DFT results

Ba2Cu2Zn3 (C2/m) by r2SCAN -> interband ε2 (0.5 eV) 72, interband ε2 (0.75 eV) 54, interband ε2 (1 eV) 38, interband ε2 (1.25 eV) 29, interband ε2 (1.5 eV) 21, interband ε2 (2 eV) 13
ScZrCuZn (F-43m) by r2SCAN -> interband ε2 (3 eV) 12, interband ε2 (5 eV) 8.3
Ba<sub>4</sub>PAt<sub>3</sub> (Cmmm) by r²SCAN+rVV10 -> interband ε2 (0.5 eV) 20, interband ε2 (0.75 eV) 10, interband ε2 (1 eV) 5.4, interband ε2 (1.25 eV) 3.1, interband ε2 (1.5 eV) 1.9, interband ε2 (2 eV) 1.0
Sc2Mg3Zn3 (Pm) by r2SCAN -> interband ε2 (3 eV) 12, interband ε2 (5 eV) 6.6
La<sub>3</sub>Sc<sub>2</sub>Ga<sub>4</sub> (C2/m) by r2SCAN -> interband ε2 (3 eV) 10, interband ε2 (5 eV) 7.6
Mg<sub>8</sub>PdPt<sub>2</sub> (Immm) by r2SCAN -> interband ε2 (3 eV) 8.2, interband ε2 (5 eV) 3.0
EuAgP (P63/mmc) by r2SCAN -> interband ε2 (0.5 eV) 15, interband ε2 (0.75 eV) 12, interband ε2 (1 eV) 6.7, interband ε2 (1.25 eV) 4.0, interband ε2 (1.5 eV) 3.2, interband ε2 (2 eV) 4.6
Sc<sub>4</sub>AgZn<sub>2</sub>Ga (R-3m) by r2SCAN -> interband ε2 (0.5 eV) 28, interband ε2 (0.75 eV) 11, interband ε2 (1 eV) 12, interband ε2 (1.25 eV) 16, interband ε2 (1.5 eV) 17, interband ε2 (2 eV) 16
SrMg<sub>6</sub>Ni<sub>6</sub> (Immm) by r2SCAN -> interband ε2 (3 eV) 15, interband ε2 (5 eV) 3.7
LaAgZnAl (F-43m) by r2SCAN -> interband ε2 (3 eV) 12, interband ε2 (5 eV) 6.3
Ca<sub>2</sub>Pt<sub>3</sub>ZnGe<sub>4</sub> (P-4m2) by r2SCAN -> interband ε2 (0.5 eV) 60, interband ε2 (0.75 eV) 45, interband ε2 (1 eV) 24, interband ε2 (1.25 eV) 18, interband ε2 (1.5 eV) 17, interband ε2 (2 eV) 12
MgTi (P4/nmm) by r2SCAN -> interband ε2 (0.5 eV) 30, interband ε2 (0.75 eV) 44, interband ε2 (1 eV) 48, interband ε2 (1.25 eV) 40, interband ε2 (1.5 eV) 38, interband ε2 (2 eV) 33
Mg<sub>3</sub>Au<sub>4</sub>Zn<sub>2</sub> (C2/m) by r2SCAN -> interband ε2 (3 eV) 7.6, interband ε2 (5 eV) 3.6
Zr<sub>4</sub>CoBi (P2<sub>1</sub>/m) by r2SCAN -> interband ε2 (3 eV) 17, interband ε2 (5 eV) 12
TaCoNi<sub>4</sub> (F-43m) by r2SCAN -> interband ε2 (3 eV) 20, interband ε2 (5 eV) 9.5
Y<sub>2</sub>MgPd<sub>5</sub>Zn<sub>2</sub> (P4/mbm) by r2SCAN -> interband ε2 (0.5 eV) 71, interband ε2 (0.75 eV) 53, interband ε2 (1 eV) 40, interband ε2 (1.25 eV) 31, interband ε2 (1.5 eV) 24, interband ε2 (2 eV) 13
InSn<sub>3</sub>Se<sub>4</sub> (P4/mmm) by r²SCAN+rVV10 -> interband ε2 (3 eV) 19, interband ε2 (5 eV) 4.9
Y<sub>3</sub>Mg<sub>2</sub>Pd<sub>3</sub>In (Amm2) by r2SCAN -> interband ε2 (0.5 eV) 94, interband ε2 (0.75 eV) 53, interband ε2 (1 eV) 35, interband ε2 (1.25 eV) 22, interband ε2 (1.5 eV) 15, interband ε2 (2 eV) 15
Ta5Ru6Rh (Immm) by r2SCAN -> interband ε2 (3 eV) 32, interband ε2 (5 eV) 16
Pd<sub>2</sub>ScO<sub>4</sub> (I4<sub>1</sub>/a) by r2SCAN -> interband ε2 (0.5 eV) 1.0, interband ε2 (0.75 eV) 1.8, interband ε2 (1 eV) 2.8, interband ε2 (1.25 eV) 3.6, interband ε2 (1.5 eV) 3.4, interband ε2 (2 eV) 2.6
Cu<sub>2</sub>Ga<sub>2</sub>Al (Pmmn) by r2SCAN -> interband ε2 (0.5 eV) 49, interband ε2 (0.75 eV) 48, interband ε2 (1 eV) 48, interband ε2 (1.25 eV) 36, interband ε2 (1.5 eV) 33, interband ε2 (2 eV) 34
BaSrMg2 (Fm-3m) by r2SCAN -> interband ε2 (0.5 eV) 70, interband ε2 (0.75 eV) 29, interband ε2 (1 eV) 12, interband ε2 (1.25 eV) 11, interband ε2 (1.5 eV) 11, interband ε2 (2 eV) 13
NbMnNiIr (Pmmm) by r2SCAN -> interband ε2 (3 eV) 24, interband ε2 (5 eV) 9.8
Li<sub>4</sub>Pt<sub>2</sub>CdZn (P-4m2) by r2SCAN -> interband ε2 (3 eV) 7.5, interband ε2 (5 eV) 3.3